First-principles data

Compound  Symmetry  System  Functional  Remark  Result
reaction [Cu(H2PO4)(H2O)5]⁺ ⇌ [Cu(HPO4)(H2O)4] + H2O + H⁺ in aqueous solution  -  ligand, in any protonation state: phosphate  r2SCAN-D4/SMD//B3LYP-D4 with no outer waters and a literature proton hydration energy  the same calculation in ωB97M-V/SMD missed its lab check; the method's mean absolute error on like measurements is 4.0 log units  acidity constant pK_a at 25 °C 1.7
Ru(0001) with adsorbed CCHCHC(CH)CHC  -  -  RPBE//rev-vdW-DF2  the same calculation in rev-vdW-DF2 missed its lab check  formation energy (reference species: CH4(g), H2(g)) 8.80 eV
Sn-doped polar orthorhombic (Pca2_1) Hf0.5Zr0.5O2 with Sn on 6.25% of the cation sites and uncompensated vacancies on 1.56% of the O sites  -  cell and ions relaxed to zero stress, single Hf15Zr15Sn2O63 SQS cell  r2SCAN+rVV10  not checked against measurements  average low-frequency dielectric constant at constant strain 23.3; mean electronic dielectric constant 4.98; long-axis (a) static dielectric constant, strain-clamped 20.3; static dielectric constant along b at fixed strain 24.6; static k value along the polar c axis at fixed strain 25.1
CaF2  Fm-3m  interstitial Ni  DFT-HSE06  a lower state may be missing; this method missed its lab check on levels  spectral width of the emission at T = 300 K (e⁻ capture, initial q = +2) 0.88 eV
Ti on Hf's site near the interface of amorphous HfO2 on amorphous SiO2  -  0.4 Å into the amorphous HfO2 from interface 2, at a site bonded to 7 O  TASK  one site in one model; a metastable level in HSE06; includes a wider rearrangement of the stack; not converged with the cell's size; the same calculation in HSE06 missed its lab check  -2/-3 CTL referenced to the VBM of amorphous HfO2 4.14 eV
hydrogenated a-SiC containing 42 atom % H (Si40C44H60 supercell)  -  reaction Si-Si + H2O → Si-OH + H-Si of one molecule with one Si-Si bond, at one 2.4 Å bond picked for a low transition state, with the attacked Si bonded to 3 C and 1 Si, and the leaving Si to 3 C and 1 Si at angles of 96°, 101° and 118° to the bond, in the product  r2SCAN+rVV10  the glass is a bond-switching model  separation between the attacked Si and the departing Si 3.58 angstrom; interatomic distance from the attacked Si center to the O of the reacting molecule 1.67 angstrom; internuclear distance r from the transferred H to the O of the attacking molecule 4.09 angstrom; leaving Si–transferred H separation 1.49 angstrom
amorphous In-Ga-Zn oxide (In:Ga:Zn = 1:3:2)  -  In atom (bonded to 5 O; 3.86 Å from the defect) at an O vacancy holding two H (charge +2; as one H on metal and a hydroxyl; the missing O was bonded to 2 Ga and 1 Zn; nearest metals Ga at 1.7 Å, Zn at 1.9 Å, Ga at 2.5 Å, Ga at 3.1 Å and In at 3.5 Å)  HSE06 on r2SCAN geometries  such values missed their lab check, which had only other elements; a learned potential made the glass  C_Q(¹¹⁵In) 411 MHz
(2×1) phase of H-covered Si(001)  -  reaction BCl3(g) + H* → BCl2* + HCl(g) (exchange with a surface group; the two bonds swap partners) at a surface Ge atom next to Si, 2.36 nm² surface cell  RPBE//r2SCAN+rVV10  not checked against measurements  energy barrier measured from the adsorbed state 1.63 eV; ETS relative to separated reactants 1.84 eV; reverse reaction barrier relative to the adsorbed product state 0.90 eV; overall energy barrier including desorption (largest rise from any state to a later one) 1.84 eV
bis(cyclopentadienyl)ruthenium adsorbed on a bare Ni(111) slab  -  coverage 1.20 per nm², reacted: split into RuC10H9 (on Ni) and H (on Ni), 1 C-H bond opened  rev-vdW-DF2  the same calculation in r2SCAN+rVV10 missed its lab check; other products may be lower  energy of reactive adsorption from the gas phase, negative for exothermic adsorption -1.25 eV
amorphous SiO2 surface carrying 4.1 × 10¹⁴ OH/cm²  -  gain peak (mostly the O-H stretch of OH bonded to Si) in the infrared difference spectrum (after less before, reacting groups only, field normal to the surface, 20 cm-1 line width) of the step O-H* + O-SiMe2(NMe2)* → (O)2SiMe2* + HNMe2 (earlier: SiMe2(NMe2)2 binds at O-H and loses NMe2 as HNMe2), cell area 1.5 nm²  r2SCAN+rVV10  not checked against measurements; one small patch, and a learned potential made the glass; the product may have lower forms  height-matched single-line IR intensity gained per simulation cell 42 km/mol
amorphous InGaZnO4 of low density (4.75 g/cm³)  -  Zn atom (neighbours O at 1.91, 1.94 and 2.21 Å; H at 1.55 Å; nearest metal Zn at 2.77 Å; 1.55 Å from the defect) at an O vacancy holding one H (charge -1; as H on metal; the missing O was bonded to 2 In and 1 Zn; nearest metals In at 2.1 Å, In at 2.1 Å, Zn at 2.2 Å, Zn at 2.7 Å and Zn at 3.6 Å)  r2SCAN ΔSCF  not checked against measurements; a learned potential made the glass; metals trap two of the electrons, and in HSE06 such forms are almost never as stable as charge +1; without the cell's charged background, about 0.2 eV higher per unit of positive charge  Zn 2p XPS binding energy shift vs. the mean over Zn atoms in the defect-free film -0.32 eV
tetragonal Hf0.5Zr0.5O2 in P42/nmc with La at 6.25% and Sc at 6.25% of the cation sites and O vacancies at 3.12% of the O sites for charge neutrality  -  cell and ions relaxed to zero stress, single Hf14Zr14La2Sc2O62 SQS cell  r2SCAN+rVV10  this method missed its lab check; the tetragonal cell is distorted, and is tetragonal only on average  average low-frequency dielectric constant at constant strain 32.6; ε_min^S (static, smallest principal value) 23.0; intermediate principal clamped static permittivity ε^S 34.2; highest principal static relative permittivity at constant strain 40.5
non-crystalline HfO2 with 6.7 surface OH groups per square nanometer  -  dichlorobis(cyclopentadienyl)hafnium adsorbed on a full inhibitor layer of acetic acid (bound by AcOH + OH* → C2H3O2* + H2O; 6.7 per nm²), less one molecule per cell,, 1.19 nm² slab cell, gas phase at 10 Pa  transition-state theory on ωB97M-V//r2SCAN+rVV10  not checked against measurements; a better pose may have been missed; one patch of a glass that a learned potential made; with estimated vibrations  log10 of the equilibrium fractional coverage by the intact molecule at 250 °C, ignoring reactions -6.2
Co  #194  free-standing wire, 0.86 nm across and running along [10-10],, 24-atom repeat unit  r2SCAN on rescaled PBEsol geometries  this method missed its lab check on elements' work functions  WF 4.37 eV
anatase TiO2 with 1 Ca for Ti and 2 Ta for Ti in 8 formula units  -  lowest arrangement found, stress-free, space group P1, the ideal anatase cell's axes a ≤ b  DFT-PBEsol  the same calculation in PBEsol on the r2SCAN+rVV10 structure missed its lab check  ε∞,aa 5.79; bb component of the electronic dielectric tensor 5.62; ε∞ (E ∥ c) 5.23
gas-phase adduct of RhCl(PF3)2 with CH3OH preceding oxidative addition to form RhH(CH3O)Cl(PF3)2  -  spin multiplicity 1  PW6B95-D3(BJ)//ωB97X-D3(BJ)  not checked against measurements  enthalpy relative to the separated reactants at 298 K -106.4 kJ mol⁻¹